Calculated properties

Task: estimate the PBEsol+D3(BJ) result for a (11-20)-oriented Ga$_3$NAs$_2$ surface [P3m1, No. 156] (3.7 Å thin film) (remark: doubtful: it includes the strain energy of another functional's geometry).
Answer: surface energy 0.57 J/m2

Q: What does PBE give for a neutral vacant C site in tantalum carbide (TaC) [P6$_3$/mmc, No. 194] (periodic cell with 32 atoms)?
A: The density of states within about 0.4 eV of the Fermi level is 0.386 states/eV per atom.

Task: estimate the PBE+D3 result for Bi$_8$TeSe$_5$ [P2/m, No. 10] (remark: doubtful: it includes the strain energy of another functional's geometry).
Answer: energy of mixing from Bi4Te3 and Bi4Se3 in the R-3m structure 12.40 meV/atom

Task: estimate the GW (G0W0@PBE) result for vacancy-ordered double perovskite Cs$_2$SnCl$_6$.
Answer: calculated band gap 5.15 eV
Experimentally, it has a band gap of 3.9 eV (vacancy-ordered double perovskite).